Simulation summary

Crystal & Space group & System & Method & Remark & Result & observed \\
\hline
CuAg2NiO4 & P2/m & neutral Ni vacancy (V_Ni), periodic cell with 32 atoms & DFT (r2SCAN) & - & density of states within about 0.4 eV of the Fermi energy 0.217 states/eV per atom; DOS spin polarization near E_F -15.95 %; net magnetic moment of the simulation cell (spin only) 7.82 μ_B; largest single-site spin moment (m_max) 0.952 μ_B & - \\
Ag3Pt5 & Cm & neutral Pt vacancy (V_Pt) (site 3 of 3), periodic cell with 32 atoms & DFT (PBEsol) & - & density of states within about 0.4 eV of the Fermi energy 0.766 states/eV per atom & - \\
Mg14GaSn & P-6m2 & neutral Sn-on-Mg antisite (next to 1 Ga, 10 Mg and 1 Sn), 32-atom cell, from the pure elements & DFT (PBEsol) & - & formation enthalpy -0.3 eV & - \\
BaCrO4 & Cmcm & - & rVV10 & - & calculated min. direct gap 2.661 eV & BaCrO4 (Pnma): band gap 2.63 eV \\
ZnCu5Mg4 & P4/mmm & - & DFT (PBEsol) & - & bulk modulus K 84 GPa & - \\
W2N3 & - & C substituting for N (3-fold site) in a sheet, 1 in 21 & DFT (PBEsol) & - & substitution energy 2.4 eV & - \\
Co3Fe4 & I4/mmm & (100) surface plane, 7.0 Å thick film & hybrid DFT (HSE06) & doubtful: the cells may be in different spin or electronic states, so their differences needn't come from the stated change & magnetization M 2.6 μB/atom & - \\
LuSi2TaO8 & I-4m2 & neutral O vacancy (V_O) (site 1 of 2), periodic cell with 36 atoms & hybrid DFT (HSE06) & - & calculated largest energy gap near the Fermi level 2.903 eV; calculated E_gap (HOMO-LUMO) 2.903 eV & - \\
Cd2Mg2Te3S & Cm & - & DFT (PBEsol) & - & polycrystalline longitudinal sound velocity 3.625 km s⁻¹; transverse acoustic velocity v_T in polycrystalline form 1.725 km s⁻¹; elastic Debye temperature θ_D 184.0 K & - \\
Ga3Co6Fe & P2_1/m & (010) surface plane, 6.0 Å thick film & hybrid DFT (HSE06) & - & magnetization M 1.4 μB/atom & - \\
Al2Ga6As7Sb & Pmm2 & S dopant on an As site (S_As) (site 3 of 4), 1 out of 14 & hybrid DFT (HSE06) & - & calculated largest energy gap near the Fermi level 1.101 eV; calculated E_gap (HOMO-LUMO) 0.000 eV & - \\
ZrGeO4 & I41/a & Gd substituting for Zr, 1 in 4 & DFT (r2SCAN) & - & net magnetic moment of the simulation cell (spin only) 6 μ_B; largest single-site spin moment (m_max) 6.838 μ_B & - \\
Zn3BeTe4 & P3m1 & Cl dopant on a Te site (Cl_Te) (site 3 of 4), 1 out of 16 & mTASK & - & net magnetic moment of the simulation cell (spin only) 1 μ_B; largest single-site spin moment (m_max) 0.132 μ_B & - \\
Ga6AlP4As3 & Imm2 & Si substituting for P (site 2 of 4), 1 in 8 & DFT (r2SCAN) & - & a 3.918 Å; cell parameter along the b axis 3.919 Å; cell length c 39.12 Å; avg. dopant–NN distance (4 neighbors) 2.391 Å; change in cell volume per atom 0.641 % & - \\
TlSe-type GaInSe2 & - & (100) surface plane, 4.0 Å thick film & DFT (r2SCAN) & - & surface formation energy 0.3 J/m² & - \\
W3NbTa2C6 & Cm & Hf dopant on a W site (Hf_W) (site 2 of 3), 1 out of 6 & DFT-LDA & doubtful: it includes the strain energy of another functional's geometry & substitution energy 0.5 eV & - \\
InPtRhSc & I-4m2 & (100) surface plane, 6.4 Å thick film & HSE12s & doubtful: it includes the strain energy of another functional's geometry & surface formation energy 1.6 J/m² & - \\
Pd4Pt3Hf & Immm & - & DFT (r2SCAN) & - & V/N 16 Å3/atom & - \\
SnAuSb2 & Cmmm & (100) surface plane, 8.8 Å thick film & DFT-LDA & - & electron work function 4.7 eV & - \\
orthorhombic BaSi2 & Pnma & Ti substituting for Si (site 2 of 3), 1 in 16 & PBEsol+DMFT & - & largest long-lived d-shell local moment in the paramagnetic state 1.490 μ_B; largest instantaneous d-electron local moment 2.070 μ_B & - \\
PbAt2 & P6_3mc & 2D slab, 2-layer-thick film & rVV10 & - & average electron effective mass 0.18 m0 & - \\
W2CuCaO8 & P-1 & neutral antisite Cu on the W sublattice (Cu_W), periodic cell with 36 atoms & DFT (r2SCAN) & - & net magnetic moment of the simulation cell (spin only) 4 μ_B; largest single-site spin moment (m_max) 0.828 μ_B & - \\
Pd5PtSr4P6 & Immm & - & hybrid DFT (HSE06) & - & density of states within about 0.4 eV of the Fermi energy 0.251 states/eV per atom & - \\
Ni3Pd2Pt2Fe & P2/m & - & rMS-RPBEl & doubtful: it includes the strain energy of another functional's geometry & formation enthalpy -0.1 eV/atom & - \\
SnTi2NbS8 & C2 & - & rev-vdW-DF2 & doubtful: it includes the strain energy of another functional's geometry & formation enthalpy -1.1 eV/atom & - \\
MoWSSe3 & R3m & neutral interstitial S (S_i), periodic cell with 24 atoms & GFN1-xTB (tight binding) & doubtful: it relaxed to a cell whose proportions differ from the given one's by over 8% & calculated largest energy gap near the Fermi level 0.311 eV; calculated E_gap (HOMO-LUMO) 0.311 eV & - \\
MoCu5 & R32 & - & DFT (r2SCAN) & - & density of states within about 0.4 eV of the Fermi energy 0.566 states/eV per atom; DOS spin polarization near E_F 19.99 %; largest single-site spin moment (m_max) 1.130 μ_B & - \\
AgAu2Sn & Cmc21 & - & DFT (r2SCAN) & - & V/N 20 Å3/atom & - \\
Sc3SiTe2 & C2/m & (010) surface, 6.0 Å film & HSE12 & - & electron work function 3.7 eV & - \\
Pt9AuCu2 & P4/mmm & neutral Pt vacancy (site 1 of 4), 48-atom cell, from the pure elements & DFT (PBEsol) & - & formation enthalpy 0.8 eV & - \\
AlSc3Ge2Se2 & I4/mmm & - & DFT (PBEsol) & - & V/N 20 Å3/atom & - \\
NiY5Te4 & I4/m & - & DFT (r2SCAN) & - & density of states within about 0.4 eV of the Fermi energy 0.637 states/eV per atom & - \\